DFT results

At the vdW-DF level, a KIO2F2(100) slab (space group Pca21) (8.3 Å thick film) shows an EA of 2.10 eV.

According to LDA, an atomically thin sheet of Sn2GeS2Se4 (space group C2/m) (2-layer-thick film) has an EA of 5.76 eV.

According to r2SCAN, a USeTe(110) slab (space group Pnma) (3.7 Å thick film) has an EA of 4.93 eV.

According to r2SCAN, an ordered Sn0.25Ge0.75(110) slab (space group I-42d) (6.3-Å-thick slab passivated with hydrogen) has an EA of 3.40 eV.